First-principles data

the aqueous equilibrium C3H4N2 ⇌ C3H3N2⁻ + H⁺ (ligand, in any protonation state: imidazole) was studied in DLPNO-CCSD(T)/CBS//B3LYP-D4 plus ωB97M-V/SMD solvation with no outer waters and a literature proton hydration energy (remark: the same calculation in ωB97M-V/SMD missed its lab check; the method's mean absolute error on like measurements is 3.2 log units), where its acid dissociation exponent at 25 °C equals 18.2.

Within HSE06 hybrid DFT, the Ga vacancy next to O at the N position (V_{Ga}–O_{N}) in hexagonal gallium nitride (most stable configuration of each charge state) (remark: not checked against measurements) is found to have a lowest principal value of the elastic dipole tensor for q = -1, EF = E_VBM (positive = expansive) of 0.2 eV, a P2 (principal elastic dipole components ordered P1 ≤ P2 ≤ P3, positive = expansive), q = -1, EF = E_VBM of 3.5 eV and a largest principal elastic dipole component, q = -1, Fermi level referenced to and set at the VBM (positive sign for lattice dilation) of 4.5 eV.

the reaction chd* → cyclo[CH2CHCHCHCHCH]* + H* on Si-terminated tetragonal WSi2(112) (chd: 1,3-cyclohexadiene) was studied in optB88-vdW//rev-vdW-DF2 (remark: not checked against measurements), where its reaction energy for separately adsorbed reactants and products equals 0.01 eV.

An O atom (neighbours Zn at 1.96 Å (which has 4 O), Zn at 2.03 Å (4 O), In at 2.05 Å (5 O), In at 2.42 Å (3 O); 3.21 Å from the defect) at an O vacancy holding one H (charge -1; as H on metal; the missing O was bonded to 1 In and 3 Zn; nearest metals Zn at 1.8 Å, Zn at 2.1 Å, In at 2.2 Å, Zn at 2.4 Å and Zn at 3.3 Å) in amorphous indium zinc oxide with an atomic In:Zn ratio of 1:1 was studied in HSE06 ΔSCF on r2SCAN geometries (remark: not checked against measurements; a learned potential made the glass; it may ionize in a larger cell; metals trap two of the electrons, and in HSE06 such forms are almost never as stable as charge +1; without the cell's charged background, about 0.2 eV higher per unit of positive charge), where its O 1s chemical shift in binding energy, referenced to the average of all O sites in the defect-free film equals 0.14 eV.

Within transition-state theory on RPBE with r2SCAN+rVV10's prefactor, one Ir adatom on the Ta(110) surface biaxially compressed by 3% (remark: not checked against measurements) is found to have an adatom hop rate per path along the easy diffusion direction at 25 °C of 0.83 s⁻¹, an adatom hop rate per path along the easy diffusion direction at 100 °C of 230 s⁻¹, an adatom hop rate per path along the easy diffusion direction at 250 °C of 150000 s⁻¹ and an adatom hop rate per path along the easy diffusion direction at 400 °C of 5.2e+06 s⁻¹.

A Cl atom (bonded to O of the surface) of reacted Cl2 (split into Cl (on O) and Cl (on Zr)) on bare monoclinic ZrO2(-111) (coverage 0.75 per nm²) was studied in r2SCAN ΔSCF on r2SCAN+rVV10 geometries (remark: not checked against measurements; other products may be lower), where its initial-state contribution to the Cl 2p3/2 core-level shift relative to Cl bonded to Cl in gas-phase Cl₂ equals -0.28 eV.

the gas-phase ligand exchange Ti(N(CH3)2)4 + AlCl3 → Ti(N(CH3)2)3Cl + Al(N(CH3)2)Cl2 was studied in ωB97X-D3(BJ), where its Ti–N bond distance (reacting bond, first reactant) equals 1.90 Å, its MBO(Ti–N) for the reacting bond in the first reactant equals 0.96, its Hirshfeld charge of Ti in the first reactant equals 0.51 e, its length of the reacting Al–Cl bond in the second reactant equals 2.07 Å, its Mayer bond order of the second reactant's reacting aluminum–chlorine bond equals 1.27 and its q_Hirshfeld(Al) in reactant 2 equals 0.54 e.

acetic acid adsorbed on fluorinated monoclinic HfO2(-111), with 18.3 F per nm² (non-dissociative adsorption, θ = 0.76 nm⁻²) was studied in r2SCAN+rVV10 (remark: the surface is metastable, as it has a lower form; a bond of the surface opens), where its surface deformation energy equals 0.83 eV, its adsorbate strain energy (distortion/interaction analysis) equals 0.19 eV, its adsorbate-surface interaction energy relative to the deformed fragments equals -2.53 eV and its ΔEc,nl on adsorption (nonlocal dispersion term) equals -0.30 eV.